Computed values

SnHgMg2S3Te (Imm2) by PBEsol (remark: doubtful: the cell and its end members may not have kept one structure) -> energy of mixing from Hg2Mg2S3Te and Sn2Mg2S3Te in the P4mm structure 2.564 meV/atom